First-principles data

ωB97X-D3(BJ) predicts that gaseous NbH4⁺ (triplet, rearranged, cation of: niobium tetrahydride) has a shortest d(Nb–H) of 1.841 angstrom.
ωB97X-D3(BJ) gives gaseous NbH2⁺ (quintet, rearranged, cation of: niobium dihydride) a shortest d(Nb–H) of 2.042 angstrom and a H–Nb–H interatomic angle of 22 °.
ωB97X-D3(BJ) gives gaseous NbH3⁺ (doublet, cation of: niobium trihydride) a shortest distance from the central niobium atom to a ligand hydrogen atom of 1.698 angstrom, a longest Nb–H distance from the central atom to a ligand of 1.722 angstrom, a min ∠H-Nb-H of 66 ° and a widest H–Nb–H angle of 113 °.